- θ-Al2O3, complex formed by F replacing O and N replacing O, most stable geometry for each charge state: DFT-HSE06 (remark: not checked against measurements) transition level above the valence band top at a hydrostatic volume change of -1.5% (0/-2) 6.522 eV, transition level above the valence band top at a hydrostatic volume change of +1.5% (0/-2) 6.422 eV, transition level above the valence band top at -2% biaxial strain in the (001) plane (0/-2) 6.589 eV, transition level above the valence band top at -1% strain under uniaxial stress along [100] (0/-2) 6.493 eV, transition level above the valence band top at +1% strain under uniaxial stress along [100] (0/-2) 6.455 eV
- beta-Si3N4, complex formed by P replacing Si and P replacing Si, most stable geometry for each charge state: DFT-HSE06 (remark: not checked against measurements) transition level above the valence band top at a hydrostatic volume change of -1.5% (0/-2) 4.647 eV, transition level above the valence band top at a hydrostatic volume change of +1.5% (0/-2) 4.519 eV, transition level above the valence band top at -2% biaxial strain in the (001) plane (0/-2) 4.552 eV, transition level above the valence band top at +2% biaxial strain in the (001) plane (0/-2) 4.595 eV, transition level above the valence band top at -1% strain under uniaxial stress along [100] in the most favourable orientation (0/-2) 4.580 eV, transition level above the valence band top at +1% strain under uniaxial stress along [100] in the most favourable orientation (0/-2) 4.584 eV